Q: What does r2SCAN meta-GGA give for CdHgSSe (R3m) (-0.5% uniaxial strain along [0001])?
A: The lowest optical phonon at the zone centre (negative if imaginary) is 24.74 cm⁻¹.

Q: What does SevenNet-0 (machine-learned potential) give for RhNi3Al4 intermetallic (P4/mmm)?
A: The bulk modulus is 170 GPa.